Calculated properties

Task: estimate the DFT-r2SCAN result for Mg2IrGa6 (P-3m1).
Answer: absorption cross section per unit volume of a small sphere in water from 400 to 700 nm 12 μm²/μm³ and absorption cross section per unit volume of a small sphere in water from 700 to 1350 nm 3.3 μm²/μm³

Q: What does DFT-r2SCAN give for Ni5CuZn4 (P4/mmm)?
A: The interband ε2 at 0.5 eV is 48, the interband ε2 at 0.75 eV is 37, the interband ε2 at 1 eV is 33, the interband ε2 at 1.25 eV is 29, the interband ε2 at 1.5 eV is 22 and the interband ε2 at 2 eV is 15.

Task: estimate the r²SCAN+rVV10 result for LaYAsSe (R3m).
Answer: unscreened Drude ħω_p 4.47 eV, lowest plasmon frequency 1.55 eV, spectral width of the transmission window above the plasmon 0.42 eV, solar-weighted absorptance of an optically thick sample 56 %, visible transmittance T_vis at a film thickness of 10 nm 69 % and hyperbolic spectral bandwidth Δ(ħω) 0.00 eV

Task: estimate the DFT-r2SCAN result for CeAc3N4 (Pmn21).
Answer: minimum Ce–N interatomic distance 2.30 Å and minimum Ac–N interatomic distance 2.59 Å

Task: estimate the DFT-r2SCAN result for V12GaAs3 (Pmmm).
Answer: mean imaginary dielectric constant ε₂ due to interband transitions at wavelengths of 800 to 2500 nm 47

Q: What does DFT-r2SCAN give for Ca3SiO4Br2 (P-1)?
A: The electron DOS effective mass is 0.41 m0, the Nc at 300 K is 6.6e+18 cm^-3, the energy of the next conduction band above the lowest one is 0.48 eV, the effective mass of a hole (m*h) is 3.3 m0, the hole density-of-states effective mass is 6.6 m0 and the 300 K effective density of valence-band states NV is 4.2e+20 cm^-3.

Q: What does DFT-r2SCAN give for HfMo3Fe8 (P3m1)?
A: The computed Eg is 0.00 eV.

Task: estimate the DFT-r2SCAN result for DyNi4Au (F-43m).
Answer: Ni spin moment magnitude (with SOC, without 4f moments) 0.38 Bohr magnetons and total ms (with SOC, excl. 4f) 1.26 μB per formula unit